Computed values

| compound | symmetry | case | functional | remark | result |
|---|---|---|---|---|---|
| gaseous CuCl(PF3)⁺ | - | doublet, cation of: chloro(trifluorophosphine)copper | ωB97X-D3(BJ) | - | Cu-Cl distance 2.081 Å; Cu-P distance 2.278 Å; Cl-Cu-P angle 154 degrees |
| 4H-SiC | P6₃mc | Oᵢ–B_C pair, 4H polytype, charge -1, Cs symmetry, local vibrational mode: the 2nd highest of 2 | r²SCAN | may lie within the host's longitudinal optical band | share of the mode's kinetic energy (on the defect's B) 0.49; share of the mode's kinetic energy (on the defect's O) 0.13; share of the mode's kinetic energy (on a Si 1.58 Å from the defect's O) 0.12; share of the mode's kinetic energy (on a Si 1.89 Å from the defect's B) 0.06; angle of the motion from the c axis (for the defect's B) 1 degrees |
| polar orthorhombic HfO₂ (space group Pca2₁) | - | (001) film, biaxial strain ε = -2%, lowest-lying unconstrained +P to −P path found, 32 f.u. | GGA-PBEsol | not checked against measurements | switching barrier 32.2 meV per formula unit |
| α-cristobalite SiO2(101) with 4.9 single silanols per nm² | - | reaction O-H* + Si2H6 → O-SiH2(SiH3)* + H2 (first ligand exchange), 1.63 nm² cell | transition-state theory on RPBE//r2SCAN+rVV10 | r2SCAN+rVV10 missed its lab check on barriers | log10 of the rate of crossing the barrier in s⁻¹ (from the gas at 1 Torr, per free site, 100 °C) -23.6; log10 of the rate of crossing the barrier in s⁻¹ (from the gas at 1 Torr, per free site, 200 °C) -18.4; log10 of the rate of crossing the barrier in s⁻¹ (from the gas at 1 Torr, per free site, 300 °C) -14.9; log10 of the rate of crossing the barrier in s⁻¹ (from the gas at 1 Torr, per free site, 400 °C) -12.4 |
| amorphous InGaZnO4 of low density (4.75 g/cm³) | - | O atom (bonded to 2 In and 1 Zn at 1.89 to 2.23 Å), defect-free, quenched sample 6 | r²SCAN | such values missed their lab check; a learned potential made the glass | quadrupole coupling C_Q of ¹⁷O 5.15 MHz; field-gradient asymmetry η 0.62 |
| reaction CH2C(C)CH2* → CH2C(C)CH* + H* on Al-terminated RuAl(100) precovered with 1.9 tmm per nm² | - | 1.07 nm² cell, tmm: trimethylenemethane | rev-vdW-DF2 | this method missed its lab check on clean surfaces' barriers | activation barrier from the adsorbed reactant 1.81 eV; reverse activation barrier from the separately adsorbed products 0.44 eV; energy of the transition state less that on the clean surface, both relative to the gas 0.02 eV |
| polar o-HfO₂ with 3.12% of the cations replaced by Mg and 1.56% of the O sites left vacant as compensation | - | Hf₃₁MgO₆₃ SQS (one configuration), (001) film strained biaxially by +3%, collective polarization reversal, anions crossing the cation planes, Pbcm-mediated | LDA | not checked against measurements | switching barrier 152.2 meV per formula unit; energy of the reversed state relative to the start, with the dopants left in place 0.0 meV per formula unit; spontaneous polarization (half the charge switched along c) 69.3 μC/cm² |
| a 4-atom Au cluster on Si(111), with one CH3 on each top Si atom | - | unreacted with the surface | r2SCAN+rVV10 | this method missed its lab check; may include a change of the surface itself; the flat form may be barely stable, or a saddle | energy of the heaped or upright form less the flat-lying form -0.47 eV |